According to DFT-r2SCAN, an O atom (bonded to 1 In, 1 Ga and 1 Zn; 1.68 Å from the defect) at interstitial H (charge +1; as a hydroxyl; nearest metals In at 2.5 Å, In at 2.5 Å, Zn at 2.6 Å, In at 2.7 Å and In at 2.7 Å) in low-density amorphous structure of InGaZnO4 at 4.75 grams per cubic centimetre (remark: such values missed their lab check; a learned potential made the glass) has a C_Q (e²qQ/h) of ¹⁷O of 4.61 MHz and a quadrupolar asymmetry parameter ηQ of 0.24.